Simulation summary

hydroxylated monoclinic HfO2(-111), with 2.3 terminal OH and 2.3 bridging OH per nm², band of the Hf-O stretch of O bonded to Hf and Mo (mixed with the skeletal bend at Mo bonded to four F and three O; symmetric Mo-F stretch of F bonded to Hf and Mo; one mode per cell) at the reacting site after the step O-MoF5* + H2O → O-MoF4(OH)* + HF (earlier: MoF6 binds at O-H and loses F as HF), 1.3 nm² cell by r2SCAN+rVV10 (remark: other bonds also changed, which the equation doesn't show; the product may have lower forms) → average bond length for the stretching mode 2.286 Å, longitudinal interatomic force constant (Cartesian IFC) of the bond 1.1 eV/Å²
monoclinic ZrO2 (P21/c), Cl on O's site next to Ga on Zr's site, charge 0, on the O site with 3 Zr at 2.05 to 2.16 Å, atom: Zr with 6 O at 2.06 to 2.23 Å and 1 Cl at 2.49 Å, 2.5 Å from the defect by DFT (r2SCAN) → net Bader charge on Zr in the ground state 2.60 e, shift in the QTAIM atomic charge of Zr from its value in the defect-free crystal -0.07 e
isolated Co adatom on a pseudomorphic Ru monolayer on Ir(111) by DFT-PBEsol (remark: the same calculation in r2SCAN+rVV10 missed its lab check on metal adatoms; the added element's arrangement is assumed) → Ead, free-atom reference (negative for exothermic adsorption) -5.090 eV
Rh (Fm-3m), Pt randomly substituted for Rh, mean over directions with stationary atoms, 5.8 defects for every 100 sites of the host lattice by r2SCAN + Kubo-Greenwood on PBEsol geometries (remark: the extrapolation to zero broadening is over 20% unsure; may be somewhat high, as the method gives the perfect crystal a resistivity too; spin-orbit coupling, which is left out, would probably raise it) → electrical resistivity in the T → 0 limit 1.3 μΩ cm, ratio of residual resistivity ρ0 to defect content 0.23 μΩ cm per % of sites
S-substituted polar orthorhombic HfO2 (Pca2_1) with S on 1.56% of the anion sites, no external stress, supercell composition Hf32O63S by DFT-PBEsol → direction-averaged clamped-strain static permittivity 22.8, static dielectric tensor component ε11 at fixed strain, with 1 along the long axis a 20.4, κ along b (static, fixed strain) 25.2, κ along the polar axis c (static, fixed strain) 22.6
hydroxylated α-cristobalite SiO2(101) (single silanols, 4.9 OH/nm²), reaction Zn-O-H* + TiCl4 → Zn-O-TiCl3* + HCl (next cycle's ligand exchange; following O-H* + ZnMe2 → O-ZnMe* + CH4 and then O-ZnMe* + H2O → O-Zn(OH)* + CH4; the grafted Zn is bonded to one O and one OH of the surface), lateral cell size 1.63 nm² by r2SCAN+rVV10 (remark: other bonds change too) → computed band gap Eg of the thin slab with surface states at the transition-state geometry 2.29 eV
the aqueous cleavage of the Si-Si bond of SiF3-SiH2F (a cluster model of silicon) by OH⁻, 3 further explicit waters, etchant at 1 mol/L, associative path by ωB97M-V/C-PCM//B3LYP-D4 (remark: this method missed its lab check) → effective activation Gibbs energy at 25 °C (maximum rise above the lowest preceding minimum, reactants included) 75.5 kJ/mol, common logarithm of the transition-state theory (TST) rate per bond per second in 1 molar etchant at 25 °C -0.4
gas-phase conversion of GeCl2(OH)2 to GeCl(OH)3 via protonolysis by H2O with release of HCl by ωB97X-D3(BJ) → Ge-O bond length in the first product (bond formed by the reaction) 1.75 Å, Mayer bond order between the newly bonded Ge and O atoms in the first product 1.14, partial atomic charge (Hirshfeld) on Ge in product 1 0.59 e, interatomic distance R(H-Cl) of the newly created bond in the second product 1.28 Å, second-product Mayer bond order for the newly created H–Cl bond 0.99
H_i in the interface region of HfO2 on In-terminated InAs(001), 4.7 Å into the amorphous HfO2 from interface 2, the lower cation-terminated (001) face of InAs against HfO2, bonded to 1 O at charge +1, bonded to 2 Hf at charge -1 by DFT (r2SCAN) (remark: one site in one model; the same calculation in HSE06 missed its lab check) → effective correlation energy U for defect charge q = 0 -3.10 eV
Hf(NMe2)4 adsorbed on fluorinated wurtzite ZnO(0001), with 5.6 bridging F per nm², associative (non-dissociative) adsorption at 0.92 nm⁻² by HSE06-D3//r2SCAN+rVV10 (remark: not checked against measurements; the gap nearly closes, so it's sensitive to the cell and method; the slab has an unscreened polarization field; a bond of the surface opens) → adsorbate binding energy Eb (more negative = stronger binding) -3.79 eV
dissociation of adsorbed AlH(CH3)2 into adsorbed AlH(CH3) and CH3 on the Al/Rh-terminated RhAl(110) surface bearing 5.9 Cl atoms per nm², lateral cell area: 1.01 nm² by harmonic transition-state theory on RPBE//rev-vdW-DF2 (remark: a bond is so stretched that an adsorbate may be little more than its pieces; the layer rearranges into a higher form than its reference, and a lower one may exist; it may split as it lands; no saddle, and the path may rise further) → log10 of the rate constant of the forward reaction in s⁻¹ at 200 °C 8.2, log10 of the rate constant of the forward reaction in s⁻¹ at 300 °C 9.0, log10 of the rate constant of the forward reaction in s⁻¹ at 400 °C 9.5
Ru-for-Cu substitution at the coincidence-site-lattice interface of θ-CuAl2(001) (Al-terminated) and TaN(0001) (WC-type, N-terminated), areal solute density 1/1.08 nm⁻², commensurate 3:15 surface cells, θ = 15°, ε(TaN) = 0.1%, -3.7% by DFT (r2SCAN) (remark: not checked against measurements; an idealized interface, with no sites tried inside the TaN; the fracture surfaces are metastable; the conductor would break within itself first) → free-surface segregation energy from a substitutional site in bulk CuAl2 (negative if bound), solute on the CuAl2 fracture surface -0.68 eV
Ru adlayer on the mixed Al/Ru-terminated RuAl(110) surface, lateral cell area: 1.01 nm² by rev-vdW-DF2 (remark: lies above a mixture of thinner and denser layers in rev-vdW-DF2) → Φ(θ = 13.8 nm⁻²) 5.17 eV, mean net charge per adsorbate from Bader analysis, coverage 13.8 per nm² -0.30 e
zinc-blende GeSi (F-43m), Fe on Si's site, ordered model, charge -2, 4 unpaired electrons by DFT (r2SCAN) → radial distance R of the 4 nearest Ge atoms from Fe 2.37 Å, Fe–Ge bond-stretching force constant (4 nearest Ge neighbours) 7.3 eV/Å²
(0001) face of β-Si3N4 bearing 6.0 NH2 and 6.0 NH per 100 Å², reaction N-SiH(NMe2)2* + NH2 → N-SiH(NMe2)(NMeCH2)* + NH3 (hydrogen abstraction by a radical; following N-H* + SiH(NMe2)3 → N-SiH(NMe2)2* + HNMe2; the grafted Si is bonded to one NH of the surface), lateral cell size 1.50 nm² by HSE06-D3(BJ)//r2SCAN+rVV10 (remark: not checked against measurements; a lower path may exist) → activation energy Ea measured from the adsorbed state 0.03 eV, ΔE‡ relative to separated reactants -0.05 eV, reverse barrier height measured from the adsorbed product state 0.90 eV, overall energy barrier including desorption (largest rise from any state to a subsequent one) 0.19 eV
N_3≡P configuration, P substituting for the dangling-bond Si, near the interface of Si3N4 on the polar Al0.25Ga0.75N faces, 5.1 Å from the N-face Al0.25Ga0.75N (000-1) interface (interface 2) into the amorphous Si3N4 by hybrid DFT (HSE06) (remark: one site in one model; one charge is only metastable; this method missed its lab check) → -1/-2 CTL relative to the Al0.25Ga0.75N VBM 3.80 eV